Computed values

Within BEEF-vdW, AcRbSeTe (R3m, No. 160) is found to have a lowest optical phonon at the zone centre (negative if imaginary) of 57.02 cm⁻¹.
Within PET-OMat-S (machine-learned potential), silver cadmium iodide (Ag2CdI4) (I-42m, No. 121) (+1.2% biaxial strain in the (100) plane) is found to have a lowest optical phonon at the zone centre (negative if imaginary) of 28.89 cm⁻¹.
TiTa2Nb3 (P4/mmm) (+1.5% uniaxial strain along [110]) was studied in PBEsol, where its lowest optical phonon at the zone centre (negative if imaginary) equals 50.55 cm⁻¹.
CIN (R3m, No. 160) was studied in vdW-DF2, where its lowest optical phonon at the zone centre (negative if imaginary) equals 133.1 cm⁻¹.
Within r2SCAN, Si7C (P-4m2, No. 115) is found to have a lowest optical phonon at the zone centre (negative if imaginary) of 126.1 cm⁻¹, a mean lattice thermal conductivity at 300 K of 40.70 W/(m K), a lattice thermal conductivity across the c axis at 300 K of 42.31 W/(m K), a lattice thermal conductivity along the c axis at 300 K of 37.49 W/(m K) and a mean lattice thermal conductivity at 300 K with a single isotope of each element of 41.90 W/(m K).
K2FrI2Br (Cm, No. 8) was studied in PET-MAD-S 1.6 (machine-learned potential), where its lowest optical phonon at the zone centre (negative if imaginary) equals 22.74 cm⁻¹.
Ga3BP4 (P-4m2, No. 115) was studied in r2SCAN, where its lowest optical phonon at the zone centre (negative if imaginary) equals 95.12 cm⁻¹, its mean lattice thermal conductivity at 300 K equals 37.64 W/(m K), its lattice thermal conductivity across the c axis at 300 K equals 40.29 W/(m K), its lattice thermal conductivity along the c axis at 300 K equals 32.35 W/(m K) and its mean lattice thermal conductivity at 300 K with a single isotope of each element equals 39.77 W/(m K).
CaAgAl4 (F-43m) was studied in PBEsol, where its lowest optical phonon at the zone centre (negative if imaginary) equals -41.83 cm⁻¹.
Within r2SCAN, PdBaAsO6 (P312, No. 149) is found to have a lowest optical phonon at the zone centre (negative if imaginary) of 90.69 cm⁻¹.
Within r2SCAN, SnGeO4 (Pmmm) (+4.5% uniaxial strain along [100], other dimensions held) is found to have a lowest optical phonon at the zone centre (negative if imaginary) of 93.96 cm⁻¹.
Within MACE-MPA-0+D3(BJ) (machine-learned potential), silyl bromide (SiH3Br) (Cmc2_1, No. 36) (at 4 GPa) is found to have a lowest optical phonon at the zone centre (negative if imaginary) of 76.42 cm⁻¹.
NbAu3Te4 (P-43m, No. 215) was studied in r2SCAN, where its lowest optical phonon at the zone centre (negative if imaginary) equals 36.08 cm⁻¹, its mean electronic relative permittivity equals 9.703, its long-wavelength refractive index (mean over directions) equals 3.115 and its birefringence (extraordinary less ordinary index) equals 0.000.